DFT results

Crystal  Space group  System  Functional  Remark  Result
orthorhombic La₃PSe₂  Immm  neutral La vacancy defect (site 1 of 2), 30-atom host supercell  TASK  -  DOS within ~0.4 eV of E_F 0.378 states/eV per atom
triclinic Co₃NiPt₄  P1  -  PBEsol  -  DOS within ~0.4 eV of E_F 1.175 states/eV per atom; degree of spin polarisation around E_F -50.09 %; maximum site-projected spin moment 1.901 μB; formation energy referenced to the C2/m phases of NiPt and CoPt -0.975 meV per atom
B20 PtAl  P213  V substituting for Al, 1 in 32  HSE06  -  DOS within ~0.4 eV of E_F 0.123 states/eV per atom
orthorhombic La₂Te₅  Cmcm  neutral La self-interstitial, 28-atom host supercell  rMS-RPBEl  doubtful: the cell, or its vacuum, may be too small for this result  DOS within ~0.4 eV of E_F 0.272 states/eV per atom
tetragonal YRuPdSi₂  I-4m2  -  LDA  -  DOS within ~0.4 eV of E_F 0.470 states/eV per atom
Fe13Ir3  P4/mmm  -  TM  -  DOS within ~0.4 eV of E_F 0.696 states/eV per atom; degree of spin polarisation around E_F -1.18 %; maximum site-projected spin moment 2.704 μB
monoclinic PdNb₂Te₆  C2/m  -  rVV10  -  DOS within ~0.4 eV of E_F 0.372 states/eV per atom
orthorhombic Hf₂ZrNbN₄  Pmm2  neutral Nb antisite on the Hf site (site 2 of 2), 32-atom host supercell  r2SCAN  -  DOS within ~0.4 eV of E_F 0.313 states/eV per atom